crystal & space group & case & functional & average nearest-neighbor distance [angstrom] & vertical distance between the film's topmost and bottommost nuclei [angstrom] & minimum atomic pair distance r$_{min}$ [angstrom] \\
\hline
BaSrTiHfO$_{6}$ & I$\bar{4}$ & (100) slab, 11.4 Å thin film & PBEsol & 2.056 & 10.59 & 1.759 \\